Task: estimate the r²SCAN+rVV10 result for SF6 on Mo(110) with one threefold-hollow O per two surface Mo atoms in a (2×1) arrangement (0.89 intact molecules per nm²) (remark: not checked against measurements; at best metastable, as a reacted form is lower in r2SCAN+rVV10).
Answer: Ead (negative values indicate attraction to the surface) -0.33 eV

Task: estimate the rev-vdW-DF2//r²SCAN+rVV10 result for SiMe3Cl adsorbed on α-quartz SiO2(0001) with 9.7 geminal silanols per nm² (0.70 intact molecules per nm²) (remark: the same calculation in r2SCAN+rVV10 missed its lab check).
Answer: Ead (negative values indicate attraction to the surface) -0.32 eV

Q: What does ωB97M-V//r²SCAN+rVV10 give for C2H6 adsorbed on Si(111)-(1×1)-H with monolayer H termination of the top Si atoms (0.87 intact molecules per nm²) (remark: not checked against measurements)?
A: The Ead (negative values indicate attraction to the surface) is -0.19 eV.

Q: What does rev-vdW-DF2//r²SCAN+rVV10 give for ZnEt2 adsorbed on amorphous HfO2 with 6.7 OH per nm² (0.84 intact molecules per nm²) (remark: not checked against measurements; one small patch, and a learned potential made the glass)?
A: The Ead (negative values indicate attraction to the surface) is -0.75 eV.